DFT results

r²SCAN with HSE06 band edges gives Re on Ga's site in GaAl7N8 [Cm] (an ordered alloy) (remark: such peaks were too low in GaN) an emission peak if radiative (electron capture at charge +2) of 2.16 eV.